Computed values

W2MoSi [P42/mmc], using the V2MoSi cell parameters by PBEsol -> phonon-induced electrical resistivity parallel to the basal plane at 300 K 9.039 μΩ-cm, phonon-induced electrical resistivity in the c direction at 300 K 10.18 μΩ-cm, e-ph coupling constant 0.370, electron mean free path at 300 K 10.01 nm